Relaxed structures from a DFT study of Ca on Y's site next to Zr on Y's site in Y2O3 (Ia-3)

They can include metastable forms and reference structures, such as a clean host or a free molecule. Learned potentials proposed many of the starting structures, and made any amorphous part.

A periodic cell (CaO96Y62Zr, charge -1, net moment 1 μB), relaxed in HSEsol:
160
Lattice="0 -10.511 -10.511 10.511 0 10.511 -10.511 -10.511 0" pbc="T T T"
O -1.61 -11.77 -9.353
O -4.111 -14.177 -9.254
O -6.533 -16.915 -8.922
Y -7.913 -18.38 -7.883
Y -4.919 -15.759 -7.885
Y -2.628 -13.137 -7.885
Y -0.338 -10.519 -7.893
O -6.526 -14.611 -6.849
O -4 -11.658 -6.844
O 1.241 -9.346 -6.841
O -6.453 -19.437 -6.574
O -4.128 -17.294 -6.507
O -1.157 -12.099 -6.517
O -8.934 -17.019 -6.403
O -3.666 -14.49 -6.404
O -1.602 -9.244 -6.399
Y -5.258 -13.139 -5.599
Y -0.012 -7.881 -5.595
Y -2.624 -16.105 -5.258
Y -2.627 -10.855 -5.256
Y 2.621 -10.161 -5.264
Y -7.883 -15.425 -5.247
Y -5.189 -18.472 -4.958
Y 0.005 -13.151 -4.926
O -6.84 -17.045 -4.128
O -1.591 -14.505 -4.105
O 1.602 -11.772 -4.125
O -3.664 -9.249 -4.097
O -3.614 -19.768 -4.014
O -1.142 -17.354 -3.987
O -6.406 -14.18 -3.993
O -4.108 -12.102 -3.996
O 1.147 -8.917 -3.993
O -1.158 -6.846 -3.986
O -3.985 -16.936 -3.667
O -9.254 -14.61 -3.662
O -1.263 -11.658 -3.664
O 4.004 -9.37 -3.685
O 1.264 -14.608 -3.644
Y -2.618 -18.391 -2.61
Y -5.593 -15.781 -2.639
Y -0.337 -15.765 -2.629
Y -7.881 -13.14 -2.615
Y -2.628 -13.143 -2.633
Y 2.632 -13.135 -2.638
Y -4.913 -10.516 -2.626
Y 0.341 -10.51 -2.631
Y 5.609 -10.512 -2.629
Y -2.632 -7.883 -2.62
Y 2.639 -7.879 -2.641
Y -0.345 -5.248 -2.619
O -1.245 -19.873 -1.571
O 1.266 -16.92 -1.591
O -3.992 -14.617 -1.599
O -6.51 -11.667 -1.58
O 3.995 -11.659 -1.589
O -1.27 -9.369 -1.588
O 1.257 -6.416 -1.597
O -1.152 -14.174 -1.267
O -9.347 -12.103 -1.267
O 1.151 -12.101 -1.27
O -4.113 -8.921 -1.254
O 4.108 -6.853 -1.27
O -1.164 -3.659 -1.263
O 3.661 -14.502 -1.153
O -3.657 -11.779 -1.162
O 6.848 -11.772 -1.16
O 1.589 -9.252 -1.153
O 6.409 -8.921 -1.241
O -1.574 -17.026 -1.138
O -6.835 -14.499 -1.139
O -1.595 -6.52 -1.146
Y 0.007 -18.401 -0.339
Y -5.247 -13.118 -0.315
Y 5.259 -13.139 -0.35
Y -0.012 -7.892 -0.33
Y 2.625 -16.104 -0.004
Y -2.632 -15.433 -0.008
Y -7.851 -10.85 0.047
Y 2.629 -10.855 -0.004
Y -2.644 -10.18 0.005
Y 7.884 -10.167 0.006
Y 2.615 -5.594 0.004
Y -2.631 -4.92 0.008
Y 0.002 -13.141 0.332
Y 5.252 -7.884 0.346
Y -5.268 -7.888 0.354
Y 0.018 -2.623 0.35
O -1.585 -11.783 1.133
O 3.665 -9.257 1.15
O 6.849 -6.529 1.148
O 1.539 -4.028 1.104
O 1.593 -14.502 1.151
O -3.681 -6.551 1.162
O 1.141 -17.347 1.26
O -4.107 -14.207 1.251
O 4.105 -12.107 1.262
O -6.228 -11.927 1.314
O -6.806 -9.27 1.257
O -1.2 -8.934 1.272
O 9.358 -8.914 1.267
O 1.152 -6.877 1.262
O 1.243 -1.1 1.54
O -1.257 -14.628 1.571
O 1.262 -11.663 1.585
O -4.078 -9.439 1.589
O 6.515 -9.363 1.601
O 3.991 -6.412 1.589
O -1.283 -4.105 1.597
Y 0.337 -15.757 2.63
Y -2.632 -13.159 2.601
Y 2.624 -13.136 2.63
Y -0.345 -10.514 2.626
Y 4.909 -10.512 2.629
Y 2.626 -7.885 2.628
Y 7.88 -7.884 2.63
Y 5.587 -5.259 2.636
Y 0.338 -5.249 2.623
Ca 2.643 -2.613 2.617
Zr -5.57 -10.443 2.728
Y -2.708 -7.959 2.711
O -4.056 -11.716 3.516
O 1.275 -9.375 3.66
O -1.283 -6.436 3.667
O 9.245 -6.401 3.666
O 4.024 -4.137 3.709
O 1.141 -14.163 3.993
O -1.189 -12.103 3.978
O 4.11 -8.922 3.998
O 6.406 -6.851 4
O 1.107 -3.715 4.022
O 3.66 -11.773 4.105
O -1.534 -9.265 4.116
O 1.598 -6.533 4.1
O 6.867 -3.996 4.099
O 3.784 -1.129 4.074
Y 0.005 -7.883 4.912
Y 5.237 -2.636 4.87
Y -2.724 -10.811 5.174
Y 2.619 -4.904 5.232
Y 2.628 -10.168 5.259
Y 7.88 -5.597 5.258
Y -0.022 -13.117 5.595
Y 5.253 -7.881 5.603
O 1.592 -11.773 6.405
O 3.662 -6.518 6.411
O 8.919 -3.992 6.405
O 1.157 -8.921 6.528
O 4.103 -3.65 6.518
O 6.395 -1.587 6.478
O -1.274 -11.641 6.833
O 3.997 -9.363 6.851
O 6.514 -6.406 6.853
Y 0.343 -10.52 7.887
Y 2.63 -7.885 7.885
Y 4.905 -5.249 7.876
Y 7.884 -2.612 7.862
O 6.514 -4.103 8.915
O 4.106 -6.849 9.256
O 1.627 -9.246 9.388
